First-principles data

Al2PSb [I-42d], Sn substituting for Sb, 1 in 16
functional: MACE-MPA-0 (machine-learned potential)
ΔE_sub: 0.74 eV

cubic TbPo [Fm-3m, #225]
functional: HISS
density of states within about 0.2 eV of the Fermi energy: 0.542 states/eV per atom
spin polarization around the Fermi energy: 16.83 %
largest local magnetic moment (spin contribution): 6.147 μB